DFT results

According to optB88-vdW, GeMgN4Pb2 (space group No. 42) has a mean atomic volume of 17 A^3/atom.
According to PBE, Co2NiSi6 (cobalt nickel silicide) (space group No. 164) (under biaxial strain of -1.2% in the (11-20) plane) has a mean atomic volume of 13 A^3/atom.